SrAg2GaSn (Imm2), neutral native gallium interstitial (Ga_i), 25-atom supercell, referenced to the pure elements | DFT (PBEsol) | defect formation enthalpy ΔHf: 1.04 eV
Zr2RuGa3 (P63/mmc), neutral Zr vacancy, 36-atom cell, from the pure elements | DFT (PBEsol) | defect formation enthalpy ΔHf: 2.35 eV
ZrIn2Ga (P4/mmm), neutral indium-site vacancy (VIn), 32-atom supercell, referenced to the pure elements | DFT (PBEsol) | defect formation enthalpy ΔHf: 0.73 eV
MgSn3Zn2O6 (Cm), neutral zinc-site vacancy (VZn) (site 2 of 2), 24-atom supercell, referenced to the pure elements | SG4 (remark: doubtful: it includes the strain energy of another functional's geometry) | defect formation enthalpy ΔHf: 3.87 eV
Sc2ZrIr9 (P4/mmm), neutral scandium-site vacancy (VSc), 24-atom supercell, referenced to the pure elements | DFT (r2SCAN) | defect formation enthalpy ΔHf: 4.98 eV
Cd2Zn3S3Se2 (Imm2), neutral native sulfur interstitial (S_i), 30-atom supercell, referenced to the pure elements | PBEsol+D3 (remark: doubtful: it includes the strain energy of another functional's geometry) | defect formation enthalpy ΔHf: 0.88 eV
Zr8ZnN4 (P-1), neutral N vacancy, 26-atom cell, from the pure elements | hybrid DFT (HSE06) (remark: doubtful: it includes the strain energy of another functional's geometry) | defect formation enthalpy ΔHf: 4.08 eV
MgSc14Hf (P4/mmm), neutral Sc vacancy (site 1 of 5), 32-atom cell, from the pure elements | hybrid DFT (HSE06) (remark: doubtful: it includes the strain energy of another functional's geometry) | defect formation enthalpy ΔHf: 1.71 eV
InGa3N2As2 (Pm), neutral arsenic-site vacancy (VAs) (next to 4 Ga), 32-atom supercell, referenced to the pure elements | DFT (PBEsol) | defect formation enthalpy ΔHf: 0.76 eV
CdZn2STe2 (I-4m2), neutral tellurium-site vacancy (VTe), 30-atom supercell, referenced to the pure elements | MACE-MPA-0 (machine-learned potential) | defect formation enthalpy ΔHf: 1.90 eV
RbMnCl2Br (I4/mcm), neutral rubidium-site vacancy (VRb), 40-atom supercell, referenced to the pure elements | DFT (LDA) (remark: doubtful: it includes the strain energy of another functional's geometry) | defect formation enthalpy ΔHf: 4.68 eV
In4N3As (P3m1), neutral In vacancy (site 3 of 4), 32-atom cell, from the pure elements | optB88-vdW (remark: doubtful: it includes the strain energy of another functional's geometry) | defect formation enthalpy ΔHf: -0.40 eV
Ga4Al3Sb7 (R3), neutral Ga vacancy (site 1 of 2), 28-atom cell, from the pure elements | SevenNet-l3i5 (machine-learned potential) | defect formation enthalpy ΔHf: 1.16 eV
Ag3Zn3In (P6_3/m), neutral silver-site vacancy (VAg), 28-atom supercell, referenced to the pure elements | SG4 (remark: doubtful: it includes the strain energy of another functional's geometry) | defect formation enthalpy ΔHf: 0.79 eV
TaPt (P4/nmm), neutral tantalum-site vacancy (VTa), in the platinum-rich limit, using a cell of 32 atoms | DFT (r2SCAN) | defect formation enthalpy ΔHf: 2.34 eV
Sr2V2O7 (P-1), neutral oxygen-site vacancy (v_O) (site 1 of 7), 44-atom supercell, referenced to the pure elements | hybrid DFT (HSE06) | defect formation enthalpy ΔHf: 3.43 eV
thiospinel Sc2MnS4, neutral sulfur-site vacancy (VS), 28-atom supercell, referenced to the pure elements | r2SCAN+rVV10 (remark: not the ground state; doubtful: it includes the strain energy of another functional's geometry) | defect formation enthalpy ΔHf: 5.19 eV
NiAu7 (Fm-3m), neutral Au vacancy (next to 12 Au), 32-atom cell, Ni-rich | DFT (r2SCAN) | defect formation enthalpy ΔHf: 0.35 eV
Ta2Pd (P4/nmm), neutral Ta vacancy (next to 1 Pd and 13 Ta), 24-atom cell, Ta-rich | mBEEF (remark: doubtful: it includes the strain energy of another functional's geometry) | defect formation enthalpy ΔHf: 3.54 eV
Sc3Te4 (Pbam), neutral tellurium-site vacancy (VTe) (4-fold site), in the scandium-rich limit, using a cell of 28 atoms | DFT (r2SCAN) | defect formation enthalpy ΔHf: 1.40 eV
Fe3Co4 (I4/mmm), neutral interstitial carbon atom (C_i), in the iron-rich limit, using a cell of 35 atoms | DFT (r2SCAN) | defect formation enthalpy ΔHf: 2.20 eV
ZrSnPt3Se10 (P3m1), neutral platinum-site vacancy (VPt) (site 2 of 3), 45-atom supercell, referenced to the pure elements | SevenNet-l3i5 (machine-learned potential) (remark: doubtful: it includes the strain energy of another functional's geometry) | defect formation enthalpy ΔHf: 2.21 eV
Ba2GaAl4Si3 (P-4m2), neutral barium-site vacancy (VBa), 30-atom supercell, referenced to the pure elements | optB86b-vdW (remark: doubtful: it includes the strain energy of another functional's geometry) | defect formation enthalpy ΔHf: 2.58 eV
VSiC2 (P3m1), neutral native vanadium interstitial, 48-atom supercell, referenced to the pure elements | DFT (LDA) (remark: doubtful: it includes the strain energy of another functional's geometry) | defect formation enthalpy ΔHf: 0.02 eV